(001) cristobalite-type GeO₂ surface [P4₁2₁2, #92], 9.1 Å film | SevenNet-0 (machine-learned potential) | E_surf 1.35 J m⁻²
(0001) Ag₃Au surface [P6₃/mmc, #194], 7.1 Å film | LDA (remark: doubtful: it includes the strain energy of another functional's geometry) | E_surf 1.20 J m⁻²
(010) α-V₂O₅ surface, 5.8 Å film | PBE+U (remark: doubtful: it includes the strain energy of another functional's geometry) | E_surf 0.62 J m⁻²
(0001) alpha-quartz SiO₂ surface, 9.2 Å film | PBEsol (remark: doubtful: it includes the strain energy of another functional's geometry) | E_surf 2.29 J m⁻²; vs measured: SiO2 (quartz, P3121): mean surface energy 0.78 J/m² (powder)
(100) tetragonal Nb₄N₃ surface, 8.7 Å film | PET-OMAD-S (machine-learned potential) | E_surf 1.47 J m⁻²
(111) fluorite-type In₂Pt surface, 7.5 Å film | PBE | E_surf 0.70 J m⁻²
(110) double perovskite MoZnBa₂O₆ surface, 5.8 Å film | SevenNet-0 (machine-learned potential) | E_surf 0.64 J m⁻²
L10 NiCu [P4/mmm], (110) surface, 3.5 Å film | MACE-MPA-0 (machine-learned potential) | E_surf 1.74 J m⁻²
(001) Cd₂Au₃ surface [C2/m, #12], 14.2 Å film | PW91 | E_surf 1.00 J m⁻²
(11-20) GaSe surface [P6₃/mmc, #194], 5.7 Å film | PET-MAD-S 1.6 (machine-learned potential) | E_surf 0.38 J m⁻²
(100) NiCo₂Ir surface [P2₁/m, #11], 15.4 Å film | PET-OMat-S (machine-learned potential) | E_surf 2.53 J m⁻²
Sc4InN5 [C2/m], (100) surface, 18.4 Å film | MACE-MPA-0 (machine-learned potential) | E_surf 2.75 J m⁻²